We ran r2SCAN+rVV10 on Ag2HgSnTe2S2 in C2 and found that its ρ is 6.29 g/cm^3, its decomposition energy ΔEd (compound minus competing phases) is 59 meV atom⁻¹ and its cohesive energy (E_coh) is 2.92 eV per atom.
We ran r²SCAN on rhombohedral magnesium zirconate in #148 and found that its ρ is 4.68 g/cm^3, its decomposition energy ΔEd (compound minus competing phases) is 70 meV atom⁻¹ and its cohesive energy (E_coh) is 6.55 eV per atom.
We ran r²SCAN on NaLiV2O6 in C2/c and found that its ρ is 3.03 g/cm^3, its decomposition energy ΔEd (compound minus competing phases) is 6 meV atom⁻¹ and its cohesive energy (E_coh) is 5.42 eV per atom.
We ran r²SCAN on cubic TiPt6Al intermetallic in #225 and found that its ρ is 17.37 g/cm^3, its decomposition energy ΔEd (compound minus competing phases) is 21 meV atom⁻¹, its cohesive energy (E_coh) is 6.12 eV per atom and its density of states at the Fermi energy is 0.46 per eV per atom.
When hexagonal VRu3 intermetallic in #194 is calculated with r²SCAN, the ρ is 10.94 g/cm^3, the decomposition energy ΔEd (compound minus competing phases) is 73 meV atom⁻¹, the cohesive energy (E_coh) is 6.00 eV per atom and the density of states at the Fermi energy is 1.25 per eV per atom.
When Mn2Co3Si in P-3m1 is calculated with r²SCAN, the ρ is 7.87 g/cm^3, the decomposition energy ΔEd (compound minus competing phases) is 24 meV atom⁻¹, the cohesive energy (E_coh) is 4.58 eV per atom and the density of states at the Fermi energy is 0.24 per eV per atom.
When BiTeSe4 in P2/m is calculated with rev-vdW-DF2, the ρ is 6.55 g/cm^3, the decomposition energy ΔEd (compound minus competing phases) is 88 meV atom⁻¹ and the density of states at the Fermi energy is 0.49 per eV per atom.
We ran r²SCAN on L21 InZrAu2 (non-spin-polarized) and found that its ρ is 12.84 g/cm^3, its cohesive energy (E_coh) is 4.26 eV per atom and its density of states at the Fermi energy is 0.307 per eV per atom.